polar orthorhombic (Pca21) Hf0.5Zr0.5O2 with Al on 3.12% of the cation sites, Gd on 3.12% of the cation sites and compensating vacancies on 1.56% of the O sites (stress-free, one quasi-random Hf15Zr15AlGdO63 cell) was studied in HSE (remark: not checked against measurements), where its Hill bulk modulus equals 197 GPa and its Hill shear modulus equals 99 GPa.

polar orthorhombic (Pca21) ZrO₂ with Eu on 6.25% of the cation sites and compensating vacancies on 1.56% of the O sites (zero pressure, one Zr₃₀Eu₂O₆₃ SQS) was studied in LDA (remark: not checked against measurements), where its Hill bulk modulus equals 222 GPa and its Hill shear modulus equals 94 GPa.

Within r2SCAN+rVV10, monoclinic (P21/c) Hf0.75Zr0.25O2 with Al on 6.25% of the cation sites and compensating vacancies on 1.56% of the O sites (stress-free, one quasi-random Hf23Zr7Al2O63 cell) (remark: not checked against measurements) is found to have a Hill bulk modulus of 197 GPa and a Hill shear modulus of 94 GPa.

Within LDA, Mg,Nb-codoped polar orthorhombic Hf₀.₅Zr₀.₅O₂ (Pca2₁) with 6.25% Mg and 12.5% Nb on the cation sites (zero pressure, one Hf₁₃Zr₁₃Nb₄Mg₂O₆₄ SQS) (remark: not checked against measurements) is found to have a Hill bulk modulus of 215 GPa and a Hill shear modulus of 107 GPa.

Within LDA, La,Mo-codoped polar orthorhombic ZrO₂ (Pca2₁) with 12.5% La and 6.25% Mo on the cation sites (zero pressure, one Zr₂₆La₄Mo₂O₆₄ SQS) (remark: not checked against measurements; uncertain, as one strain is very soft) is found to have a Hill bulk modulus of 191 GPa and a Hill shear modulus of 78 GPa.

polar orthorhombic (Pca21) Hf0.5Zr0.5O2 with Sr on 6.25% of the cation sites and Ta on 12.5% of the cation sites (stress-free, one quasi-random Hf13Zr13Ta4Sr2O64 cell) was studied in r²SCAN (remark: not checked against measurements), where its Hill bulk modulus equals 188 GPa and its Hill shear modulus equals 94 GPa.